When Cu4Zn2SnGeSeS3Te4 [Cm] is calculated with optPBE-vdW (remark: doubtful: it includes the strain energy of another functional's geometry), the mixing enthalpy with respect to Cm Cu$_{4}$Zn$_{2}$Sn$_{2}$SeS$_{3}$Te$_{4}$ and Cm Cu$_{4}$Zn$_{2}$Ge$_{2}$SeS$_{3}$Te$_{4}$ is 4.823 meV/atom.